{"compound": "slab model of the orthorhombic Pca21 HfO₂ (101) surface (free-standing, 8 cation layers)", "system": "polar axis: c, biaxial strain: +1.5%, adsorbates: none", "method": "LDA on r2SCAN+rVV10 geometries", "remark": "not checked against measurements; it may have no barrier to the lower form; only metastable", "vacuum level at the polarization's positive face minus that at its negative face [eV]": -1.93}
{"compound": "slab model of the orthorhombic Pca21 Hf₀.₅Zr₀.₅O₂ (011) surface (free-standing, 8 cation layers)", "system": "polar axis c, Hf and Zr in alternate planes, at -1.5% biaxial strain, with 1 × (OH⁻ added on the positive face and H⁺ added on the negative face) per 36 Å² cell", "method": "HSE06 on r2SCAN+rVV10 geometries", "remark": "not checked against measurements; sensitive to the arrangement of H", "vacuum level at the polarization's positive face minus that at its negative face [eV]": 1.09}